Calculated properties

HSE06 predicts that the Mg–Ti complex (MgZr–TiZr) in baddeleyite (ZrO2) (charge -1, spin 1/2, about C1 symmetry, nucleus: Zr with 7 O at 2.06 to 2.26 Å, 2.26 Å from the atom with the most spin) (remark: this charge is never the stable one; the isotropic part is numerically unsure by about 3 MHz; the isotropic part lacks core polarization) has an isotropic component of the ⁹¹Zr hyperfine tensor of 11.5 MHz. r2SCAN on HSE06 geometries predicts that the Al–N complex (AlZr–NO) in HfZrO4 (space group Pc) (polar orthorhombic phase, Hf and Zr in alternate (001) planes, charge -1, spin 1/2, on the O site with 1 Hf and 2 Zr at a mean 2.11 Å, about C1 symmetry, nucleus: Zr with 6 O at 2.02 to 2.35 Å and 1 N at 2.25 Å, 2.25 Å from the atom with the most spin) (remark: the isotropic part is numerically unsure by about 3 MHz; the isotropic part lacks core polarization; in a test radical the isotropic part was over 25% off the all-electron value) has an isotropic component of the ⁹¹Zr hyperfine tensor of 11.3 MHz. HSE06 predicts that an Al substitutional on Si (AlSi) in tetragonal ZrSiO4 (space group I41/amd) (charge 0, spin 1/2, about Cs symmetry, nucleus: Zr with 8 O at 2.07 to 2.30 Å, 2.22 Å from the atom with the most spin) (remark: a lower, rearranged state exists; the isotropic part is numerically unsure by about 3 MHz; the isotropic part lacks core polarization) has an isotropic component of the ⁹¹Zr hyperfine tensor of 8.78 MHz.